First-principles data

## CoNaO₆Si₂ [C2/c]
PBE+U results
E_form: -2.6 eV atom⁻¹